Computed values

[r2SCAN+rVV10] (101)-oriented α-cristobalite SiO₂ with 2.4 O–TMS and 2.4 OH surface groups per 100 Å², band of the antisymmetric deformation of CH3 bonded to Si (4 modes per cell) at the reacting site before the step O-H* + SiMe3(NMe2) → O-SiMe3* + HNMe2, cell area 1.6 nm² (remark: not checked against measurements; one of several forms of this termination): infrared intensity per cell for polarization perpendicular to the surface = 3.2 km/mol